Computed values

Mg2PoS (I-42d, #122) / r²SCAN+rVV10 / calculated smallest direct gap including spin–orbit coupling (SOC): 1.81 eV
Rb2MgThSe4 (P2/m, #10) / r²SCAN+rVV10 / calculated smallest direct gap including spin–orbit coupling (SOC): 2.18 eV
CaTa2O6 (Fm-3m, #225) / r2SCAN meta-GGA / calculated smallest direct gap including spin–orbit coupling (SOC): 2.50 eV
La5O4(TeO3)2Br3 (C2/m) / r2SCAN meta-GGA / calculated smallest direct gap including spin–orbit coupling (SOC): 3.95 eV
BaRh4Sb2O12 (I4/m) / r2SCAN meta-GGA / calculated smallest direct gap including spin–orbit coupling (SOC): 1.43 eV
Dion–Jacobson layered perovskite RbSr2Ta3O10 / r2SCAN meta-GGA / calculated smallest direct gap including spin–orbit coupling (SOC): 2.86 eV
RbHg2InCl8 (P-1, #2) / r²SCAN+rVV10 / calculated smallest direct gap including spin–orbit coupling (SOC): 2.93 eV
C12H9Br2IN2Zn (P-1) / r²SCAN+rVV10 / calculated smallest direct gap including spin–orbit coupling (SOC): 1.89 eV